Calculated properties

r²SCAN run on Ba8Ni2Au [C2/m, no. 12] finished: plasma frequency = 1.85 eV, rms Fermi velocity = 2.97 ×10⁵ m/s, resistivity times mean free path = 45.5 ×10⁻¹⁶ Ω m², lowest plasma frequency = 1.61 eV, highest plasma frequency = 2.19 eV, resistivity times mean free path along best axis = 33.8 ×10⁻¹⁶ Ω m²
r2SCAN+rVV10 run on Cs2NaSnSb2 [Ibam] finished: plasma frequency = 1.75 eV, rms Fermi velocity = 4.45 ×10⁵ m/s, resistivity times mean free path = 73.4 ×10⁻¹⁶ Ω m², lowest plasma frequency = 0.23 eV, highest plasma frequency = 2.66 eV, resistivity times mean free path along best axis = 33.0 ×10⁻¹⁶ Ω m²